Simulation summary

rev-vdW-DF2 with HSE06 band edges run on zinc-blende AlAs, Ta at the Al position, using elemental reference phases for the atomic chemical potentials (remark: not checked against measurements) finished: ΔH_f (E_F = E_VBM + E_g/2) = 3.02 eV, favoured charge state with the Fermi energy at the middle of the band gap = 1 e
rev-vdW-DF2 with HSE06 band edges run on diamond cubic Si (Fd-3m), I on Si's site, with the pure elements as reservoirs (remark: not converged with the cell's size; not checked against measurements) finished: ΔH_f (E_F = E_VBM + E_g/2) = 3.35 eV, favoured charge state with the Fermi energy at the middle of the band gap = 1 e